Al_i in α-Si3N4 was studied in HSE06 (remark: a lower state may be missing; the guest may have taken a host atom's site; this method missed its lab check on levels), where its zero-phonon line (ZPL) for hole capture at q = 0 equals 3.36 eV, its reorganisation energy λ for hole capture by a centre of charge 0 equals 0.88 eV, its PL peak position for radiative hole capture by the 0 charge state equals 2.48 eV and its FWHM at 300 K of the luminescence from hole capture by a centre of charge 0 equals 0.64 eV.

Within DD-RSH-CAM, Sr_Si in Si2ON2 (space group Cmc2_1, no. 36) (remark: a charge may not be stable) is found to have a ZPL (e⁻ capture at q = -1) of 4.11 eV, a reorganization energy for electron capture by the q = -1 defect of 1.49 eV, a ⟨ħω⟩ (e⁻ capture, initial q = -1) of 89 meV, a classical energy barrier to non-radiative electron capture by the defect in charge state -1 of 1.16 eV, a photoluminescence peak energy for radiative recombination of a conduction-band electron with the defect in charge state -1 of 2.62 eV and a photoluminescence linewidth at 300 K for recombination of a conduction-band electron with the defect in charge state -1 of 0.89 eV.

Within r2SCAN with HSE06 band edges + a polaron self-interaction correction, B_In in bixbyite In2O3 (on the 24d site with 6 O neighbours at a mean 2.19 Å) (remark: a charge may not be stable) is found to have a ZPL (e⁻ capture at q = +1) of 1.53 eV, a reorganization energy for electron capture by the q = +1 defect of 0.86 eV, a ⟨ħω⟩ (e⁻ capture, initial q = +1) of 49 meV, a S (Huang–Rhys, lower bound) for e⁻ capture at q = +1 of 17.5, a classical energy barrier to non-radiative electron capture by the defect in charge state +1 of 0.13 eV and a photoluminescence linewidth at 300 K for recombination of a conduction-band electron with the defect in charge state +1 of 0.56 eV.

Re_B in h-BN was studied in r2SCAN+rVV10 with HSE06 band edges, where its ZPL (e⁻ capture at q = +1) equals 3.24 eV, its reorganization energy for electron capture by the q = +1 defect equals 0.48 eV, its ⟨ħω⟩ (e⁻ capture, initial q = +1) equals 105 meV, its classical energy barrier to non-radiative electron capture by the defect in charge state +1 equals 3.92 eV and its photoluminescence linewidth at 300 K for recombination of a conduction-band electron with the defect in charge state +1 equals 0.54 eV.